{"compound": "CoPt6Zn", "space_group": "P4/mmm", "method": "r2SCAN", "Co 3d contribution to N(EF) in states per eV per Co atom": 0.47, "Pt 5d contribution to N(EF) in states per eV per Pt atom": 0.80, "Zn 3d contribution to N(EF) in states per eV per Zn atom": 0.008}